Calculated properties

gallium zinc oxide (amorphous, 5 Ga per 1 Zn), O atom (bonded to 3 Ga and 1 Zn; 3.53 Å from the defect) at an O vacancy (charge +2; the missing O was bonded to 2 Ga and 2 Zn; nearest metals Ga at 2.2 Å, Ga at 2.4 Å, Zn at 2.5 Å, Zn at 2.8 Å and Ga at 3.4 Å) / r²SCAN (remark: not checked against measurements; a learned potential made the glass; without the cell's charged background, about 0.2 eV higher per unit of positive charge; with the core hole its sign may differ) / O 1s binding energy shift in the initial-state approximation, relative to the O mean in the pristine film 0.83 eV / initial-state O 1s core-level binding energy shift relative to the same atom in the defect-free structure 0.55 eV
amorphous In-Zn oxide (In:Zn = 1:3), O atom (bonded to 1 In and 3 Zn; 3.89 Å from the defect) at interstitial H (charge +1; as a hydroxyl; nearest metals Zn at 2.2 Å, Zn at 2.3 Å, Zn at 2.5 Å, Zn at 2.7 Å and Zn at 2.7 Å) / r²SCAN (remark: not checked against measurements; a learned potential made the glass; without the cell's charged background, about 0.2 eV higher per unit of positive charge; with the core hole its sign may differ) / O 1s binding energy shift in the initial-state approximation, relative to the O mean in the pristine film -0.08 eV / initial-state O 1s core-level binding energy shift relative to the same atom in the defect-free structure -0.29 eV
a-InGaZnO (In:Ga:Zn = 1:3:6), O atom (of a hydroxyl; neighbours Zn at 1.96 Å (which has 3 O), In at 2.12 Å (6 O); H at 0.984 Å; 0.98 Å from the defect) at interstitial H (charge -1; as a hydroxyl; nearest metals Zn at 2.3 Å, Zn at 2.3 Å, Zn at 2.6 Å, Zn at 2.7 Å and In at 2.8 Å) / r²SCAN (remark: not checked against measurements; a learned potential made the glass; metals trap two of the electrons, and in HSE06 such forms are almost never as stable as charge +1; without the cell's charged background, about 0.2 eV higher per unit of positive charge; with the core hole its sign may differ) / O 1s binding energy shift in the initial-state approximation, relative to the O mean in the pristine film -0.12 eV / initial-state O 1s core-level binding energy shift relative to the same atom in the defect-free structure 0.25 eV
indium zinc oxide (amorphous, 1 In per 5 Zn), O atom (of a hydroxyl; neighbours Zn at 1.93 Å (which has 4 O), Zn at 1.93 Å (4 O); H at 1.022 Å; 1.02 Å from the defect) at interstitial H (charge -1; as a hydroxyl; nearest metals Zn at 2.4 Å, Zn at 2.6 Å, Zn at 2.7 Å, Zn at 2.9 Å and Zn at 3.0 Å) / r²SCAN (remark: not checked against measurements; a learned potential made the glass; it may ionize in a larger cell; metals trap two of the electrons, and in HSE06 such forms are almost never as stable as charge +1; without the cell's charged background, about 0.2 eV higher per unit of positive charge; with the core hole its sign may differ) / O 1s binding energy shift in the initial-state approximation, relative to the O mean in the pristine film -0.22 eV / initial-state O 1s core-level binding energy shift relative to the same atom in the defect-free structure 0.26 eV
indium zinc oxide (amorphous, 5 In per 1 Zn), O atom (bonded to 3 In; 2.80 Å from the defect) at interstitial H (charge -1; as H on metal; nearest metals Zn at 1.8 Å, In at 2.0 Å, In at 3.3 Å, In at 3.3 Å and In at 3.4 Å) / r²SCAN (remark: not checked against measurements; a learned potential made the glass; usually not the lowest form at this charge; without the cell's charged background, about 0.2 eV higher per unit of positive charge; with the core hole its sign may differ) / O 1s binding energy shift in the initial-state approximation, relative to the O mean in the pristine film -0.57 eV / initial-state O 1s core-level binding energy shift relative to the same atom in the defect-free structure -0.16 eV
gallium zinc oxide (amorphous, 1 Ga per 5 Zn), O atom (bonded to 4 Zn; 3.27 Å from the defect) at interstitial H (charge +1; as a hydroxyl; nearest metals Zn at 2.5 Å, Ga at 2.5 Å, Zn at 2.5 Å, Zn at 2.6 Å and Zn at 2.7 Å) / r²SCAN (remark: not checked against measurements; a learned potential made the glass; without the cell's charged background, about 0.2 eV higher per unit of positive charge; with the core hole its sign may differ) / O 1s binding energy shift in the initial-state approximation, relative to the O mean in the pristine film 0.27 eV / initial-state O 1s core-level binding energy shift relative to the same atom in the defect-free structure 0.08 eV
gallium zinc oxide (amorphous, 1 Ga per 2 Zn), O atom (bonded to 2 Ga and 1 Zn; 2.83 Å from the defect) at an O vacancy holding two H (charge 0; as two H on metals; the missing O was bonded to 1 Ga and 3 Zn; nearest metals Zn at 2.0 Å, Ga at 2.2 Å, Zn at 2.3 Å, Zn at 2.3 Å and Ga at 3.3 Å) / r²SCAN (remark: not checked against measurements; a learned potential made the glass; with the core hole its sign may differ) / O 1s binding energy shift in the initial-state approximation, relative to the O mean in the pristine film 0.02 eV / initial-state O 1s core-level binding energy shift relative to the same atom in the defect-free structure 0.23 eV
indium zinc oxide (amorphous, 2 In per 1 Zn), O atom (bonded to 2 In and 1 Zn; 3.84 Å from the defect) at interstitial H (charge +1; as a hydroxyl; nearest metals In at 2.6 Å, In at 2.7 Å, In at 3.0 Å, In at 3.1 Å and In at 3.1 Å) / r²SCAN (remark: not checked against measurements; a learned potential made the glass; includes a lasting rearrangement of the glass; without the cell's charged background, about 0.2 eV higher per unit of positive charge; with the core hole its sign may differ) / O 1s binding energy shift in the initial-state approximation, relative to the O mean in the pristine film -0.63 eV / initial-state O 1s core-level binding energy shift relative to the same atom in the defect-free structure 0.34 eV
indium gallium oxide (amorphous, 3 In per 1 Ga), O atom (bonded to 2 In and 1 Ga; 3.99 Å from the defect) at interstitial H (charge -1; as a hydroxyl; nearest metals In at 2.5 Å, Ga at 2.7 Å, In at 2.8 Å, In at 2.8 Å and In at 3.1 Å) / r²SCAN (remark: not checked against measurements; a learned potential made the glass; metals trap two of the electrons, and in HSE06 such forms are almost never as stable as charge +1; without the cell's charged background, about 0.2 eV higher per unit of positive charge; with the core hole its sign may differ) / O 1s binding energy shift in the initial-state approximation, relative to the O mean in the pristine film -0.08 eV / initial-state O 1s core-level binding energy shift relative to the same atom in the defect-free structure 0.09 eV
a-InGaZnO (In:Ga:Zn = 2:3:1), O atom (bonded to 2 In and 1 Ga; 3.78 Å from the defect) at interstitial H (charge -1; as a hydroxyl; nearest metals Ga at 2.4 Å, Ga at 2.5 Å, In at 2.6 Å, Ga at 2.7 Å and In at 2.9 Å) / r²SCAN (remark: not checked against measurements; a learned potential made the glass; it may ionize in a larger cell; metals trap two of the electrons, and in HSE06 such forms are almost never as stable as charge +1; without the cell's charged background, about 0.2 eV higher per unit of positive charge; with the core hole its sign may differ) / O 1s binding energy shift in the initial-state approximation, relative to the O mean in the pristine film 0.13 eV / initial-state O 1s core-level binding energy shift relative to the same atom in the defect-free structure -0.02 eV
a-InGaZnO (In:Ga:Zn = 1:1:4), O atom (bonded to 4 Zn; 2.72 Å from the defect) at interstitial H (charge -1; as a hydroxyl; nearest metals Zn at 2.5 Å, Zn at 2.5 Å, In at 2.7 Å, Zn at 2.7 Å and Zn at 2.8 Å) / r²SCAN (remark: not checked against measurements; a learned potential made the glass; metals trap two of the electrons, and in HSE06 such forms are almost never as stable as charge +1; includes a lasting rearrangement of the glass; without the cell's charged background, about 0.2 eV higher per unit of positive charge; with the core hole its sign may differ) / O 1s binding energy shift in the initial-state approximation, relative to the O mean in the pristine film -0.35 eV / initial-state O 1s core-level binding energy shift relative to the same atom in the defect-free structure -0.26 eV
a-InGaZnO (In:Ga:Zn = 1:4:1), O atom (bonded to 1 In, 1 Ga and 2 Zn; 3.90 Å from the defect) at interstitial H (charge +1; as a hydroxyl; nearest metals Ga at 2.4 Å, Ga at 2.4 Å, Zn at 2.4 Å, Ga at 2.8 Å and Zn at 3.1 Å) / r²SCAN (remark: not checked against measurements; a learned potential made the glass; without the cell's charged background, about 0.2 eV higher per unit of positive charge; with the core hole its sign may differ) / O 1s binding energy shift in the initial-state approximation, relative to the O mean in the pristine film 0.11 eV / initial-state O 1s core-level binding energy shift relative to the same atom in the defect-free structure 0.13 eV
indium gallium oxide (amorphous, 1 In per 5 Ga), O atom (bonded to 1 In and 2 Ga; 3.63 Å from the defect) at interstitial H (charge -1; as a hydroxyl; nearest metals Ga at 2.6 Å, In at 2.7 Å, Ga at 2.8 Å, Ga at 2.9 Å and Ga at 3.2 Å) / r²SCAN (remark: not checked against measurements; a learned potential made the glass; metals trap two of the electrons, and in HSE06 such forms are almost never as stable as charge +1; includes a lasting rearrangement of the glass; without the cell's charged background, about 0.2 eV higher per unit of positive charge; with the core hole its sign may differ) / O 1s binding energy shift in the initial-state approximation, relative to the O mean in the pristine film 0.30 eV / initial-state O 1s core-level binding energy shift relative to the same atom in the defect-free structure 0.01 eV
a-InGaZnO (In:Ga:Zn = 3:2:1), O atom (bonded to 1 In, 1 Ga and 1 Zn; 1.46 Å from the defect) at interstitial H (charge +1; as a hydroxyl; nearest metals Ga at 2.3 Å, Zn at 2.5 Å, Ga at 2.7 Å, In at 2.7 Å and Ga at 3.0 Å) / r²SCAN (remark: not checked against measurements; a learned potential made the glass; without the cell's charged background, about 0.2 eV higher per unit of positive charge; with the core hole its sign may differ) / O 1s binding energy shift in the initial-state approximation, relative to the O mean in the pristine film 0.28 eV / initial-state O 1s core-level binding energy shift relative to the same atom in the defect-free structure 0.51 eV
indium gallium oxide (amorphous, 1 In per 1 Ga), O atom (bonded to 1 In and 2 Ga; 3.20 Å from the defect) at an O vacancy (charge +2; the missing O was bonded to 1 In and 2 Ga; nearest metals Ga at 2.1 Å, In at 2.3 Å, Ga at 2.4 Å, Ga at 3.0 Å and In at 3.5 Å) / r²SCAN (remark: not checked against measurements; a learned potential made the glass; without the cell's charged background, about 0.2 eV higher per unit of positive charge; with the core hole its sign may differ) / O 1s binding energy shift in the initial-state approximation, relative to the O mean in the pristine film 0.04 eV / initial-state O 1s core-level binding energy shift relative to the same atom in the defect-free structure -0.06 eV
gallium zinc oxide (amorphous, 2 Ga per 1 Zn), O atom (bonded to 3 Ga and 1 Zn; 2.69 Å from the defect) at an O vacancy (charge 0; the missing O was bonded to 2 Ga and 1 Zn; nearest metals Ga at 1.4 Å, Ga at 1.5 Å, Zn at 2.1 Å, Zn at 3.1 Å and Ga at 3.1 Å) / r²SCAN (remark: not checked against measurements; a learned potential made the glass; with the core hole its sign may differ) / O 1s binding energy shift in the initial-state approximation, relative to the O mean in the pristine film 0.27 eV / initial-state O 1s core-level binding energy shift relative to the same atom in the defect-free structure -0.15 eV
non-crystalline Ga$_{2}$O$_{3}$, O atom (bonded to 3 Ga; 3.53 Å from the defect) at interstitial H (charge -1; as H on metal; nearest metals Ga at 1.7 Å, Ga at 1.9 Å, Ga at 2.8 Å, Ga at 3.2 Å and Ga at 3.3 Å) / r²SCAN (remark: not checked against measurements; a learned potential made the glass; usually not the lowest form at this charge; without the cell's charged background, about 0.2 eV higher per unit of positive charge; with the core hole its sign may differ) / O 1s binding energy shift in the initial-state approximation, relative to the O mean in the pristine film 0.38 eV / initial-state O 1s core-level binding energy shift relative to the same atom in the defect-free structure -0.06 eV
amorphous In-Ga-Zn oxide (In:Ga:Zn = 5:1:6), O atom (bonded to 2 In and 2 Zn; to 2 In and 1 Zn without the defect; 3.82 Å from the defect) at an O vacancy with one H 2.5 Å away (charge -1; as H on metal; the missing O was bonded to 2 In and 2 Zn; the metals nearest to the vacant site are In at 1.6 Å, In at 1.9 Å, In at 2.5 Å, Zn at 2.5 Å and Zn at 2.8 Å) / r²SCAN (remark: not checked against measurements; a learned potential made the glass; it may ionize in a larger cell; metals trap two of the electrons, and in HSE06 such forms are almost never as stable as charge +1; includes a lasting rearrangement of the glass; without the cell's charged background, about 0.2 eV higher per unit of positive charge; with the core hole its sign may differ) / O 1s binding energy shift in the initial-state approximation, relative to the O mean in the pristine film -0.18 eV / initial-state O 1s core-level binding energy shift relative to the same atom in the defect-free structure 0.03 eV
indium zinc oxide (amorphous, 1 In per 2 Zn), O atom (bonded to 2 In and 2 Zn; 3.58 Å from the defect) at an O vacancy holding one H (charge +1; as H on metal; the missing O was bonded to 1 In and 3 Zn; nearest metals Zn at 1.9 Å, Zn at 2.0 Å, In at 2.3 Å, Zn at 2.6 Å and Zn at 3.4 Å) / r²SCAN (remark: not checked against measurements; a learned potential made the glass; without the cell's charged background, about 0.2 eV higher per unit of positive charge; with the core hole its sign may differ) / O 1s binding energy shift in the initial-state approximation, relative to the O mean in the pristine film 0.62 eV / initial-state O 1s core-level binding energy shift relative to the same atom in the defect-free structure 0.00 eV
a-InGaZnO (In:Ga:Zn = 1:2:1), O atom (bonded to 1 In and 2 Ga; 3.07 Å from the defect) at interstitial H (charge -1; as H on metal; nearest metals Ga at 1.6 Å, Ga at 1.8 Å, Ga at 2.8 Å, In at 3.0 Å and Ga at 3.2 Å) / r²SCAN (remark: not checked against measurements; a learned potential made the glass; usually not the lowest form at this charge; without the cell's charged background, about 0.2 eV higher per unit of positive charge; with the core hole its sign may differ) / O 1s binding energy shift in the initial-state approximation, relative to the O mean in the pristine film -0.46 eV / initial-state O 1s core-level binding energy shift relative to the same atom in the defect-free structure -0.19 eV
indium zinc oxide (amorphous, 1 In per 1 Zn), O atom (bonded to 3 In; 3.46 Å from the defect) at an O vacancy holding two H (charge +2; as one H on metal and a hydroxyl; the missing O was bonded to 3 In and 1 Zn; nearest metals Zn at 1.8 Å, In at 2.2 Å, In at 2.3 Å, In at 2.8 Å and In at 3.0 Å) / r²SCAN (remark: not checked against measurements; a learned potential made the glass; without the cell's charged background, about 0.2 eV higher per unit of positive charge; with the core hole its sign may differ) / O 1s binding energy shift in the initial-state approximation, relative to the O mean in the pristine film -0.10 eV / initial-state O 1s core-level binding energy shift relative to the same atom in the defect-free structure 0.02 eV
a-InGaZnO$_{4}$ (cooling rate 3 K/ps), O atom (bonded to 1 In, 1 Ga and 2 Zn; 3.41 Å from the defect) at an O vacancy with one H 2.2 Å away (charge -1; as H on metal; the missing O was bonded to 1 In, 1 Ga and 2 Zn; the metals nearest to the vacant site are Ga at 1.7 Å, Zn at 1.8 Å, Zn at 2.3 Å, In at 2.4 Å and Zn at 2.9 Å) / r²SCAN (remark: not checked against measurements; a learned potential made the glass; metals trap two of the electrons, and in HSE06 such forms are almost never as stable as charge +1; without the cell's charged background, about 0.2 eV higher per unit of positive charge; with the core hole its sign may differ) / O 1s binding energy shift in the initial-state approximation, relative to the O mean in the pristine film 0.34 eV / initial-state O 1s core-level binding energy shift relative to the same atom in the defect-free structure -0.12 eV
a-InGaZnO (In:Ga:Zn = 2:1:1), O atom (bonded to 1 In, 1 Ga and 2 Zn; 2.85 Å from the defect) at an O vacancy holding one H (charge +1; as H on metal; the missing O was bonded to 3 In and 1 Zn; nearest metals In at 2.0 Å, Zn at 2.0 Å, In at 2.3 Å, In at 2.4 Å and Ga at 3.2 Å) / r²SCAN (remark: not checked against measurements; a learned potential made the glass; without the cell's charged background, about 0.2 eV higher per unit of positive charge; with the core hole its sign may differ) / O 1s binding energy shift in the initial-state approximation, relative to the O mean in the pristine film 0.31 eV / initial-state O 1s core-level binding energy shift relative to the same atom in the defect-free structure 0.27 eV
a-InGaZnO (In:Ga:Zn = 5:1:3), O atom (bonded to 3 In and 1 Zn; 2.66 Å from the defect) at interstitial H (charge -1; as a hydroxyl; nearest metals Zn at 2.5 Å, Zn at 2.8 Å, In at 2.8 Å, In at 2.8 Å and Zn at 2.8 Å) / r²SCAN (remark: not checked against measurements; a learned potential made the glass; it may ionize in a larger cell; metals trap two of the electrons, and in HSE06 such forms are almost never as stable as charge +1; includes a lasting rearrangement of the glass; without the cell's charged background, about 0.2 eV higher per unit of positive charge; with the core hole its sign may differ) / O 1s binding energy shift in the initial-state approximation, relative to the O mean in the pristine film -0.30 eV / initial-state O 1s core-level binding energy shift relative to the same atom in the defect-free structure 0.07 eV